Computed values

electron-induced ion-pair dissociation of gaseous Ru(CO)4(N2) into CO⁺ and Ru(CO)3(N2)⁻ by ωB97M-V//ωB97X-D3(BJ) (remark: not checked against measurements; far from the other functionals) => thermochemical threshold energy at 0 K 13.98 eV
superlattice built from repeated rutile TiO2/GeO2 (100) bilayers, 3/1 cation-layer stacking, stress-free by r²SCAN+rVV10 (remark: not checked against measurements) => energy relative to 0.75 rutile TiO2 + 0.25 rutile GeO2 11.3 meV per formula unit
Ba-Sn compound Ba3Sn5 [Cmcm, no. 63], structure optimized with r2SCAN, axes chosen so that c > a > b by HSE => ballistic conductance per area (across the (111) plane) 0.186 ×10¹⁵ S/m²
gas-phase electron-impact dissociative ionization HfO(OH)2 + e⁻ → O⁺ + Hf(OH)2 + 2e⁻ by B2GP-PLYP-D3(BJ)//ωB97X-D3(BJ) (remark: not checked against measurements) => thermochemical threshold energy at 0 K 20.59 eV